Simulation summary

Cd2HgSSe2 in P3m1; HISS; computed energy band gap 1.21 eV
Si3C in Cmcm, (001) surface, 5.0 Å film; MS-PBEl; WF 4.73 eV
LaSeO3F in P-1; LDA (remark: doubtful: it includes the strain energy of another functional's geometry); ΔEf -2.47 eV per atom
L10 NbIr, W_{Nb} defect, 12.5% W; OFR2; electronic density of states near the Fermi level (within about 0.4 eV) 0.705 states/eV per atom
ScRhAu2 in P4/mmm, Lu substituting for Sc, 1 in 8; r²SCAN+SOC (remark: doubtful: it includes the strain energy of another functional's geometry); ΔE_sub -0.06 eV
famatinite Cu3SbS4, Ta_{Cu} defect (site 1 of 2), 1 in 12; PBEsol; ΔE_sub -0.54 eV
Ge8SSe2Te5 in Pm, Te_{Se}^0 defect (3-fold site), 32-atom cell, from the pure elements; r2SCAN; formation enthalpy 0.30 eV
PdSi7O16 in P1, middle pair; PBEsol; total spin moment per cell 2 μ_B; maximum local spin moment 0.685 μ_B
In4P3As in P3m1, Sn_{In} defect (site 4 of 8), 1 in 24; PBEsol (remark: doubtful); total spin moment per cell 0.260 μ_B; maximum local spin moment 0.036 μ_B
ilmenite-type ZnTiO3 in R-3; HISS; computed minimum direct band gap 5.658 eV; vs measured: band gap 3.1 eV
CsK3Li2Sb2 in Pm; PET-MAD-S 1.6 (machine-learned potential); mean atomic volume 37.5 A^3/atom
Cu3SbTe4 in I-42m, (100) surface, 9.0 Å film; HISS (remark: doubtful: it includes the strain energy of another functional's geometry); E_surf 0.54 J m⁻²
tetragonal germanium monophosphide, H_{i}^0 defect, 32-atom cell, P-rich; r2SCAN; formation enthalpy 0.96 eV
ThPd2Ge2 (100) surface in I4/mmm, 6.4 Å film; MS-PBEl; WF 4.04 eV
VPt2Pd in P4/mmm, neutral vanadium-on-Pd antisite defect, 32-atom cell, from the pure elements; SevenNet-l3i5 (machine-learned potential); formation enthalpy -0.73 eV
Ag9Cu in P4/mmm, (101) surface, 11.3 Å film; r2SCAN; mean nearest-neighbour distance 2.779 angstrom; height difference between the highest and lowest nuclei in the film 10.68 angstrom; smallest interatomic separation 2.609 angstrom